Calculated properties

compound & case & functional & remark & log10 of the upper-bound first-order rate constant (s⁻¹) in the high-pressure limit at 200 °C & log10 of the upper-bound first-order rate constant (s⁻¹) in the high-pressure limit at 300 °C & log10 of the upper-bound first-order rate constant (s⁻¹) in the high-pressure limit at 400 °C \\
\hline
gas-phase reaction SiMe3(OtBu) → SiMe2(OtBu) + Me & - & a collision-limit estimate on ωB97M-V//PBE0-D3(BJ) & not checked against measurements & -25.0 & -17.4 & -12.1 \\
gas-phase reaction Ga(tBu)Cl2 → GaCl2 + tBu & - & a collision-limit estimate on r2SCAN-D4//PBE0-D3(BJ) & not checked against measurements & -7.1 & -2.4 & 0.8 \\
gas-phase reaction GaH3(OH2) → GaH3 + H2O & - & a collision-limit estimate on PBE0-D3(BJ) & not checked against measurements & 10.5 & 11.4 & 12.0 \\
gas-phase reaction Zr(NMe2)(OH)3 → Zr(OH)3 + NMe2 & - & a collision-limit estimate on ωB97M-V//PBE0-D3(BJ) & not checked against measurements & -20.0 & -13.3 & -8.6 \\
the gas-phase reaction Ti(GeH3)Cl3 → TiCl3 + GeH3 & - & a collision-limit estimate on ωB97M-V//PBE0-D3(BJ) & not checked against measurements; unsure, as CCSD(T) disagrees & 2.7 & 5.4 & 7.2 \\
gas-phase reaction SnMe(NH2)3 → SnMe(NH2)2 + NH2 & - & a collision-limit estimate on r2SCAN-D4//PBE0-D3(BJ) & not checked against measurements & -12.3 & -6.9 & -3.2 \\
gas-phase reaction Mo(OH)5 → Mo(OH)4 + OH & - & a collision-limit estimate on r2SCAN-D4//PBE0-D3(BJ) & not checked against measurements & -22.1 & -15.0 & -10.0 \\
gas-phase reaction CuCl(NH3) → CuCl + NH3 & - & a collision-limit estimate on r2SCAN-D4//PBE0-D3(BJ) & not checked against measurements & -3.9 & -0.2 & 2.3 \\
gas-phase reaction InCl3 → InCl2 + Cl & - & a collision-limit estimate on r2SCAN-D4//PBE0-D3(BJ) & not checked against measurements & -21.7 & -14.9 & -10.1 \\
gas-phase reaction SiH2(OH2) → SiH2 + H2O & - & a collision-limit estimate on ωB97M(2)//PBE0-D3(BJ) & not checked against measurements & 9.7 & 10.8 & 11.5 \\
gas-phase reaction BF(OH)2 → B(OH)2 + F & - & a collision-limit estimate on ωB97M-V//PBE0-D3(BJ) & not checked against measurements & -60.7 & -47.1 & -37.5 \\
gas-phase reaction ReCp(CO)2(NH3) → ReCp(CO)(NH3) + CO & - & a collision-limit estimate on ωB97M(2)//PBE0-D3(BJ) & not checked against measurements & -11.1 & -5.9 & -2.4 \\
the gas-phase reaction S(OMe)2 → S(OMe) + OMe & - & a collision-limit estimate on ωB97M-V//PBE0-D3(BJ) & not checked against measurements & -10.1 & -5.1 & -1.5 \\
gas-phase reaction GaCpMe2 → GaMe2 + Cp & - & a collision-limit estimate on CCSD(T)//PBE0-D3(BJ) & not checked against measurements & -12.9 & -7.3 & -3.3 \\
gas-phase reaction InBr3(AsH3) → InBr3 + AsH3 & - & a collision-limit estimate on r2SCAN-D4//PBE0-D3(BJ) & not checked against measurements & 11.5 & 12.5 & 13.1 \\
gas-phase reaction SrBr2 → SrBr + Br & - & a collision-limit estimate on PBE0-D3(BJ) & not checked against measurements & -29.7 & -21.8 & -16.2 \\
gas-phase reaction Mg(Me-amd)2 → Mg(Me-amd) + Me-amd & Me-amd: N,N'-dimethylacetamidinato & a collision-limit estimate on ωB97M-V//PBE0-D3(BJ) & not checked against measurements & -28.1 & -19.7 & -13.7 \\
gas-phase reaction Mo(iPrCp)2H2 → Mo(iPrCp)H2 + iPrCp & - & a collision-limit estimate on PBE0-D3(BJ) & not checked against measurements; a ground state's spin is unsure & -29.0 & -19.7 & -13.2 \\
gas-phase reaction NbMeCl4 → NbCl4 + Me & - & a collision-limit estimate on CCSD(T)//PBE0-D3(BJ) & not checked against measurements & -0.1 & 3.1 & 5.3 \\
gas-phase reaction GeH3 → GeH2 + H & - & a collision-limit estimate on ωB97M(2)//PBE0-D3(BJ) & not checked against measurements & -10.7 & -6.0 & -2.7 \\
gas-phase reaction YPh3 → YPh2 + Ph & - & a collision-limit estimate on ωB97M-V//PBE0-D3(BJ) & not checked against measurements & -18.7 & -12.1 & -7.4 \\
gas-phase reaction Te(vinyl)Cl → TeCl + vinyl & - & a collision-limit estimate on PBE0-D3(BJ) & not checked against measurements; spin-orbit coupling is treated only roughly & -9.8 & -5.0 & -1.6 \\
gas-phase reaction In(nPr)3 → In(nPr)2 + nPr & - & a collision-limit estimate on CCSD(T)//PBE0-D3(BJ) & not checked against measurements & -6.8 & -2.0 & 1.5 \\
gas-phase reaction BeI2 → BeI + I & - & a collision-limit estimate on PBE0-D3(BJ) & not checked against measurements & -25.3 & -18.1 & -13.0 \\